[LAK on r2SCAN geometries] amorphous InGaZnO4 generated with a cooling rate of 270 K/ps, O atom (bonded to 3 In; to 3 In and 1 Zn without the defect; 3.92 Å from the defect) at an O vacancy holding two H (charge 0; as two H on metals; the missing O was bonded to 1 In, 1 Ga and 2 Zn; nearest metals Ga at 1.9 Å, Zn at 2.1 Å, Zn at 3.1 Å, In at 3.3 Å and In at 3.4 Å) (remark: such values missed their lab check; a learned potential made the glass; includes a lasting rearrangement of the glass): oxygen-17 quadrupolar coupling C_Q = 4.38 MHz
[ωB97M-V//ωB97X-D3(BJ)] the gas-phase dissociative ionization e⁻ + SiMe(OEt)3 → Si(OEt)3⁺ + CH3 + 2 e⁻ (remark: not checked against measurements): thermodynamic threshold energy at 0 K = 9.92 eV
[transition-state theory on optB88-vdW//r2SCAN+rVV10] H-capped silicon (100)-(2×1) surface, one H on each atom of the dimers, reaction SiHCl3 → SiHCl2* + Cl* (opening one of the surface's Si-Si bonds), supercell area 1.18 nm², p_gas = 10 Pa (remark: r2SCAN+rVV10 missed its lab check on sticking probabilities; a lower path may exist; with estimated vibrations): common logarithm of the forward reaction rate coefficient (per second, from the adsorbed state) at 250 °C = -9.8
[a collision-limit estimate on PBE0-D3(BJ)] the gas-phase reaction WO2(NH2)2 → WO2(NH2) + NH2 (remark: not checked against measurements): upper-bound log10 k(p→∞) at 200 °C, with k in s⁻¹ = -26.5, upper-bound log10 k(p→∞) at 300 °C, with k in s⁻¹ = -18.7, upper-bound log10 k(p→∞) at 400 °C, with k in s⁻¹ = -13.2
[ωB97M-V//r2SCAN+rVV10] NiCl2 (10-14), reaction Ni(THF)* + THF(g) → Ni(THF)2* at a top Ni atom (originally bonded to 5 Cl), simulation cell with a 1.44 nm² cross-section parallel to the surface (remark: not checked against measurements): reaction energy of ligand uptake = -0.11 eV
[r2SCAN meta-GGA] oxygen interstitial in an amorphous ZrO2 capacitor stack with TiN(001) electrodes and 5.2 additional O atoms per nm², 1.9 angstrom from the electrode's outer atomic plane at interface no. 1, 8.6×10¹³ per square centimetre (remark: one site in one model; not checked against measurements): formation energy with the electron reservoir at the electrode Fermi level and O2 molecules as the atomic reservoir = -1.15 eV
[transition-state theory on r2SCAN+rVV10] amorphous SiO2 film surface with an areal OH density of 4.1/nm², (cyclopentadienyl)trimethoxohafnium adsorbed, cell footprint 1.45 nm² (remark: not checked against measurements; one patch of a glass that a learned potential made; the slab has a lower form): kB T² d ln k_des/dT for molecular desorption at 250 °C = 1.36 eV, log10 of the frequency factor for molecular desorption in s⁻¹ at 250 °C = 22.1, log10 k_des (k_des in s⁻¹) for desorption of the intact molecule at 150 °C = 6.0, log10 k_des (k_des in s⁻¹) for desorption of the intact molecule at 250 °C = 9.1, log10 k_des (k_des in s⁻¹) for desorption of the intact molecule at 350 °C = 11.1, log10 k_des (k_des in s⁻¹) for desorption of the intact molecule at 450 °C = 12.6
[rev-vdW-DF2] solid Ga(C17H30N3)(Me)2 (C17H30N3 has SMILES C1CCC(N=C([N-]C2CCCCC2)N2CCCC2)CC1), molecular crystal, space group Pbcn, 4 formula units per primitive cell, hypothetical packing copied from the Al analogue (remark: this method missed its lab check on differences between like compounds; this functional's sublimation energies depend on the pseudopotentials): static energy of sublimation ΔE_sub, phonons and molecular vibrations excluded = 144.0 kJ mol⁻¹, heat of sublimation at 298 K (approximated as static energy − 2RT) = 139.0 kJ mol⁻¹, static sublimation energy without molecular relaxation = 152.5 kJ mol⁻¹, energy change on relaxing an isolated molecule from its crystal geometry = -8.5 kJ mol⁻¹
[optB88-vdW//rev-vdW-DF2] HCO(ads) → CH(ads) + O(ads) on the W(110) surface (remark: not checked against measurements): reaction energy with each species adsorbed separately = -1.98 eV
[ωB97M-V//ωB97X-D3(BJ)] gas-phase dissociative electron attachment e⁻ + SnMe2(OMe) → SnMe2⁻ + OCH3 (remark: not checked against measurements): thermodynamic threshold energy at 0 K = 1.49 eV
[scalar-relativistic LDA] Be + Sb system (two neutral atoms in free space), lowest electronic state obtained, classical binary collision, repulsive part of the potential only, energy in the centre-of-mass frame (remark: not checked against measurements): σm at 100 eV = 2.49 Å², σm at 300 eV = 1.36 Å², σm at 1000 eV = 0.600 Å², σm at 3000 eV = 0.248 Å²
[r2SCAN+SOC] LuNi2 Laves phase, at the r2SCAN equilibrium geometry: average carrier speed at the Fermi level = 3.47 ×10⁵ m/s
[PBEsol on r2SCAN geometries] H/Si0.5Ge0.5(100)-(2×1) at a coverage of 1 H per dimer atom, recoil ejection of GeH from the surface, kick along the outward normal to the group GeH as a whole, which has 1 Ge-Ge and 2 Ge-Si bonds to the surface and whose Ge lies 1.46 Å below the highest atom, 1.22 nm² cell at 0 K (remark: not checked against measurements): energy cost of removing a neutral GeH group with both fragment and surface held rigid = 6.31 eV
[B3LYP-D4/C-PCM] second transition state in the aqueous cleavage of the Si-O bond of SiH2(SiH3)-OH (a cluster model of silicon) by HF, 3 further explicit waters, etchant at 1 mol/L, associative path; at this point: 2 H transfers: Si–O_LG distance (LG: leaving group) = 1.824 Å, magnitude of the imaginary frequency ν‡ = 422 cm^-1
[rev-vdW-DF2] hydroxylated monoclinic HfO2(001) slab carrying 7.6 bridging OH groups per square nanometer, band of the umbrella of CH3 bonded to Si (3 modes per cell) at the reacting site after the step O-H* + SiMe3(NMe2) → O-SiMe3* + HNMe2, cell covering 1.1 square nanometres (remark: such values missed their lab check in r2SCAN+rVV10; the product may have lower forms): harmonic freq. (intensity-weighted avg.) = 1227 cm^-1
[transition-state theory on rev-vdW-DF2//r2SCAN+rVV10] amorphous Al2O3 film surface with an areal OH density of 7.2/nm², reaction O-H* + MoO2Cl2 → O-MoO2Cl* + HCl at a full inhibitor layer of chlorotrimethylsilane (bound by SiMe3Cl + H* → SiC3H9* + HCl; 2.7 per nm²), less one molecule per cell,, supercell area 1.11 nm², p_gas = 10 Pa (remark: not checked against measurements; one patch of a glass that a learned potential made; the slab has a lower form; with estimated vibrations): log10 of the net rate per site in s⁻¹ at 250 °C, ignoring competing reactions = -1.7, log10 of the net rate per site in s⁻¹ at 400 °C, ignoring competing reactions = -1.5, log10 of the net rate per site in s⁻¹ at 550 °C, ignoring competing reactions = -1.3
[DD-PBE0 on HSE06 geometries] 4H-SiC, P(Si)-F(C), 4H polytype, charge +1, spin 1/2, on the hexagonal site of Si and the quasi-cubic site of C, about C1 symmetry, nucleus: Si with 3 C at 1.86 to 1.88 Å, with the most spin (remark: the isotropic part lacks core polarization): ²⁹Si a_iso = -388 MHz, silicon-29 dipolar hyperfine coupling constant (A∥ − A_iso)/2 = -57.0 MHz
[r2SCAN meta-GGA] amorphous In-Ga-Zn oxide (In:Ga:Zn = 1:2:1), O atom (bonded to 2 Ga and 1 Zn; 3.08 Å from the defect) at an O vacancy holding one H (charge -1; as H on metal; the missing O was bonded to 3 Ga; nearest metals In at 1.6 Å, Zn at 1.7 Å, In at 2.6 Å, Ga at 2.7 Å and Zn at 3.9 Å) (remark: such values missed their lab check; a learned potential made the glass; metals trap two of the electrons, and in HSE06 such forms are almost never as stable as charge +1): oxygen-17 quadrupolar coupling C_Q = -4.46 MHz, quadrupolar asymmetry parameter ηQ = 0.79
[DFT (PBEsol)] PdCd [P4/mmm] (remark: not checked against measurements): aa component of the squared intraband plasma frequency, (ħω_p,aa)² = 38.1 eV², squared Drude plasma frequency (ħω_p)² along c = 72.6 eV²
[harmonic transition-state theory on rev-vdW-DF2] reaction MoHCp(CO)* → MoCp(CO)* + H* on Mo(110) (remark: this method missed its lab check on barriers): log10 of the rate constant of the forward reaction in s⁻¹ at 200 °C = 9.3, log10 of the rate constant of the forward reaction in s⁻¹ at 300 °C = 10.0, log10 of the rate constant of the forward reaction in s⁻¹ at 400 °C = 10.5
[ωB97M-V//ωB97X-D3(BJ)] gas-phase dissociative ionization e⁻ + GaH2(SMe) → GaH(SMe) + H⁺ + 2 e⁻ (remark: not checked against measurements): thermodynamic threshold energy at 0 K = 16.82 eV
[r2SCAN+rVV10] pristine β-Si3N4(10-10), etch step Br2(g) → Br (on 1 N) + Br (on 1 Si), with the surface's N-Si parted (Br2 breaking its Br-Br bond), computational cell spanning 1.32 nm² in the surface plane (remark: charges from the smooth valence density): Bader charge summed over all atoms from the incoming gas in the adsorbed-product configuration = -0.50 e
[r2SCAN meta-GGA] amorphous In-Ga-Zn oxide (In:Ga:Zn = 5:1:6), O atom (neighbours Ga at 1.91 Å (which has 4 O), Zn at 2.01 Å (4 O), In at 2.26 Å (5 O), In at 2.28 Å (5 O); 2.14 Å from the defect) at an O vacancy (charge +2; the missing O was bonded to 1 In, 1 Ga and 2 Zn; nearest metals Zn at 2.0 Å, Ga at 2.1 Å, In at 2.3 Å, Zn at 2.8 Å and Zn at 3.0 Å) (remark: such values missed their lab check; a learned potential made the glass): oxygen-17 quadrupolar coupling C_Q = -2.03 MHz, quadrupolar asymmetry parameter ηQ = 0.26
[scalar-relativistic r2SCAN] an isolated pair of neutral Ca and Lu atoms, lowest electronic state found: energy of the highest occupied orbital at an internuclear distance of 0.3 Å = -4.80 eV, energy of the highest occupied orbital at an internuclear distance of 0.35 Å = -4.54 eV, energy of the highest occupied orbital at an internuclear distance of 0.4 Å = -4.31 eV, energy of the highest occupied orbital at an internuclear distance of 0.45 Å = -4.05 eV, energy of the highest occupied orbital at an internuclear distance of 0.5 Å = -3.98 eV, energy of the highest occupied orbital at an internuclear distance of 0.6 Å = -4.22 eV